DFT results

At the SevenNet-0 (machine-learned potential) level, monoclinic InSc6N7 [C2/m] shows a bulk modulus B of 189 GPa.
According to PBE+D3(BJ), monoclinic Zn2SnMgO4 [C2/m] (at 4 GPa) has an average volume per atom of 11.4 Å^3/atom.
At the PBEsol level, orthorhombic VTiO4 [Pmn2_1] (+1% (001) biaxial strain) shows a unit-cell parameter a of 2.903 angstrom, a b-axis length of 9.262 angstrom, a lattice parameter c of 4.511 angstrom, a ρ_calc of 4.458 g/cm3, an average nearest-neighbor distance of 1.903 angstrom and a minimum distance from Ti to its nearest neighbors of 1.921 angstrom.
At the PBE+D3(BJ) level, trigonal ordered MoSe1.5Te0.5 [P3m1] shows a unit-cell parameter a of 3.331 angstrom, a lattice parameter c of 12.97 angstrom, a ρ_calc of 7.414 g/cm3, an average nearest-neighbor distance of 2.561 angstrom, a minimum distance from Mo to its nearest neighbors of 2.526 angstrom and a maximum distance from Mo to its first-shell neighbors of 2.703 angstrom.